Calculated properties

BeBrCl3Cu2 [Cm], -2.4% biaxial strain in the (010) plane by GFN1-xTB (tight binding) -> strain energy 3.961 meV atom⁻¹, average in-plane stress (tensile positive) -1.164 GPa
lanthanum indium oxide (LaInO3) [P63/mmc], -1% uniaxial strain along [11-20] by r2SCAN -> strain energy 0.666 meV atom⁻¹, σ_uniaxial (tensile > 0) -1.364 GPa
Li2N2Ti [P-3m1], +2.4% uniaxial strain along [1-100] by rev-vdW-DF2 -> strain energy 5.116 meV atom⁻¹, σ_uniaxial (tensile > 0) 7.542 GPa
B2 CoGa [Pm-3m], +2% uniaxial strain along [001] by r2SCAN -> strain energy 1.414 meV atom⁻¹, σ_uniaxial (tensile > 0) 1.623 GPa
NiO6SrTe [P312], +2.4% biaxial strain in the (0001) plane by SevenNet-0+D3(BJ) (machine-learned potential) -> strain energy 8.777 meV atom⁻¹, average in-plane stress (tensile positive) 4.319 GPa
Cl6Cs2IrNa [Fm-3m], +1.6% uniaxial strain along [110] by r2SCAN+D3(BJ) -> strain energy 0.785 meV atom⁻¹, σ_uniaxial (tensile > 0) 0.577 GPa
AgPtW [P4/nmm], -2.4% biaxial strain in the (001) plane by PET-OMat-S (machine-learned potential) -> strain energy 20.03 meV atom⁻¹, average in-plane stress (tensile positive) -8.510 GPa
PbAt2 [P63mc], +1.2% uniaxial strain along [11-20] by rVV10 -> strain energy 0.329 meV atom⁻¹, σ_uniaxial (tensile > 0) 0.192 GPa
orthorhombic potassium metaniobate, +1.2% biaxial strain in the (001) plane by revTPSS -> strain energy 3.275 meV atom⁻¹, average in-plane stress (tensile positive) 3.736 GPa
delafossite CuO2Sc [R-3m], -1.2% uniaxial strain along [0001] by PBEsol -> strain energy 1.817 meV atom⁻¹, σ_uniaxial (tensile > 0) -3.723 GPa
AsGa4NP2 [I-42m], +1.8% shear strain between [110] and [001] by PBEsol -> strain energy 1.375 meV atom⁻¹, shear component of the stress tensor 1.359 GPa
HfPtS6Zr [P3m1], +1.5% biaxial strain in the (0001) plane by LDA -> strain energy 5.275 meV atom⁻¹, average in-plane stress (tensile positive) 2.835 GPa
AlCdCuS3 [Cm], -2% biaxial strain in the (001) plane by optB88-vdW -> strain energy 4.490 meV atom⁻¹, average in-plane stress (tensile positive) -1.766 GPa
cubic aluminium nitride [F-43m], +3% biaxial strain in the (001) plane by MEAM (force field) -> strain energy 7.666 meV atom⁻¹, average in-plane stress (tensile positive) 2.966 GPa
Cd3PbS2Se2 [C2], +4.5% shear strain between [001] and [010] by PBEsol -> strain energy 1.979 meV atom⁻¹, shear component of the stress tensor 0.507 GPa
ordered Sn0.6Si0.3Ge0.1 [R3m], -0.5% uniaxial strain along [11-20] by LDA -> strain energy 0.133 meV atom⁻¹, σ_uniaxial (tensile > 0) -0.363 GPa
InGaS3 [Cmc21], -1.5% biaxial strain in the (010) plane by r2SCAN+D3(BJ) -> strain energy 4.459 meV atom⁻¹, average in-plane stress (tensile positive) -2.183 GPa
Au4CaSrY2Zn4 [C2/m], -1.2% biaxial strain in the (001) plane by HISS -> strain energy 2.090 meV atom⁻¹, average in-plane stress (tensile positive) -1.165 GPa
Al2As2GaP [I-4m2], +2.4% biaxial strain in the (001) plane by r2SCAN -> strain energy 9.577 meV atom⁻¹, average in-plane stress (tensile positive) 2.860 GPa
BNiRh2Sc [P4/mmm], +3% biaxial strain in the (110) plane by MACE-MPA-0 (machine-learned potential) -> strain energy 18.37 meV atom⁻¹, average in-plane stress (tensile positive) 7.222 GPa
lithium fluorosulfate (LiSO3F) [C2/m], +1.5% biaxial strain in the (001) plane by r2SCAN+D3(BJ) -> strain energy 0.951 meV atom⁻¹, average in-plane stress (tensile positive) 0.814 GPa
C3N6Y2 [C2/m], +2.4% biaxial strain in the (001) plane by PET-OMat-S (machine-learned potential) -> strain energy 6.772 meV atom⁻¹, average in-plane stress (tensile positive) 3.427 GPa
Mg2SSe3Zn2 [P3m1], -2% uniaxial strain along [11-20] by SevenNet-0 (machine-learned potential) -> strain energy 1.690 meV atom⁻¹, σ_uniaxial (tensile > 0) -1.114 GPa
2H-stannic sulfide, +1.5% shear strain between [11-20] and [1-100] by vdW-DF-C09 -> strain energy 0.733 meV atom⁻¹, shear component of the stress tensor 0.696 GPa
AlGaN3Sc [P3m1], +0.75% biaxial strain in the (0001) plane by TM -> strain energy 1.613 meV atom⁻¹, average in-plane stress (tensile positive) 3.975 GPa
ZnTe [F-43m], +4.5% shear strain between [110] and [001] by bond-order (force field) -> strain energy 4.526 meV atom⁻¹, shear component of the stress tensor 1.163 GPa
cubic boron monoarsenide [F-43m], +1.12% shear strain between [110] and [001] by r2SCAN+rVV10 -> strain energy 0.848 meV atom⁻¹, shear component of the stress tensor 1.773 GPa
AgGaSe2O8 [C2/m], -3% biaxial strain in the (001) plane, other dimensions held by r2SCAN+D3(BJ)-ATM -> strain energy 15.07 meV atom⁻¹, average in-plane stress (tensile positive) -6.567 GPa
ordered Zn0.5Hg0.5Se [Cm], +1% uniaxial strain along [001] by r2SCAN -> strain energy 0.446 meV atom⁻¹, σ_uniaxial (tensile > 0) 0.553 GPa
MgZnO2 [Cmmm], +1.5% biaxial strain in the (001) plane, other dimensions held by rigid-ion Morse (force field) -> strain energy 3.874 meV atom⁻¹, average in-plane stress (tensile positive) 3.257 GPa
AlCaGa2Zn [I-4m2], +3% biaxial strain in the (001) plane by PBEsol (remark: doubtful) -> strain energy 13.16 meV atom⁻¹
MgMoN2 [P63/mmc], +4.5% shear strain between [0001] and [11-20] by vdW-DF -> strain energy 10.10 meV atom⁻¹, shear component of the stress tensor 7.019 GPa